Simulation summary

| Formula | Space group | Case | Method | Widening of HSE06's gap by G0W0 [eV] |
|---|---|---|---|---|
| MgGaNOF₆ | Ima2, orthorhombic | - | derived from G₀W₀@HSE06 | 3.80 |
| B3NO6 | P1 | - | derived from G₀W₀@HSE06 | 2.94 |
| ScGeSeF5 | Imma | - | derived from G₀W₀@HSE06 | 1.85 |
| Cs₃Cd₂VS₆ | C2/c, monoclinic | start: HSE06 | derived from G₀W₀@HSE06 | 0.72 |